Simulation summary

When gaseous MgMeCl (name: chloro(methyl)magnesium) is calculated with ωB97X-D3(BJ), the zero-point energy is 0.980 eV, the lowest harmonic wavenumber is 109 cm-1 and the highest harmonic wavenumber is 3126 cm-1. When gaseous PF2Cl⁺ (doublet, cation of: chlorodifluorophosphine) is calculated with ωB97X-D3(BJ), the zero-point energy is 0.228 eV. We ran ωB97X-D3(BJ) on gaseous ClF4⁺ (singlet, cation of: chlorine tetrafluoride) and found that its zero-point energy is 0.340 eV, its lowest harmonic wavenumber is 206 cm-1 and its highest harmonic wavenumber is 888 cm-1. We ran ωB97X-D3(BJ) on gaseous AlCl2(PH3)⁻ (singlet, in loosely held pieces, anion of: dichloro(phosphine)aluminium) and found that its zero-point energy is 0.751 eV, its lowest harmonic wavenumber is 14 cm-1 and its highest harmonic wavenumber is 2493 cm-1. We ran ωB97X-D3(BJ) on gaseous RuO2Cl2 (name: dichlorodioxoruthenium) and found that its zero-point energy is 0.254 eV, its lowest harmonic wavenumber is 147 cm-1 and its highest harmonic wavenumber is 1081 cm-1. When gaseous Co(SiH3)(CO)3⁻ (doublet, anion of: tricarbonyl(silyl)cobalt) is calculated with ωB97X-D3(BJ), the zero-point energy is 1.336 eV. When gaseous Ti(CF3)Cl3⁻ (doublet, anion of: trichloro(trifluoromethyl)titanium) is calculated with ωB97X-D3(BJ), the zero-point energy is 0.439 eV, the lowest harmonic wavenumber is 35 cm-1 and the highest harmonic wavenumber is 1171 cm-1. We ran ωB97X-D3(BJ) on gaseous GaCl2(NC4H8) (name: dichloro(pyrrolidino)gallium) and found that its zero-point energy is 3.351 eV. We ran ωB97X-D3(BJ) on gaseous InCl(OH2)⁻ (doublet, in loosely held pieces, anion of: aquachloroindium) and found that its zero-point energy is 0.658 eV, its lowest harmonic wavenumber is 65 cm-1 and its highest harmonic wavenumber is 3765 cm-1. We ran ωB97X-D3(BJ) on gaseous Ir(thd)(CO)⁻ (doublet, anion of: carbonyl(2,2,6,6-tetramethyl-3,5-heptanedionato)iridium) and found that its zero-point energy is 7.919 eV. We ran ωB97X-D3(BJ) on gaseous Si(O)H(OH)⁺ (doublet, cation of: hydrido(hydroxo)oxosilicon) and found that its zero-point energy is 0.679 eV, its lowest harmonic wavenumber is 269 cm-1 and its highest harmonic wavenumber is 3831 cm-1. We ran ωB97X-D3(BJ) on gaseous SbH (name: antimony monohydride) and found that its zero-point energy is 0.123 eV and its harmonic wavenumber is 1988 cm-1.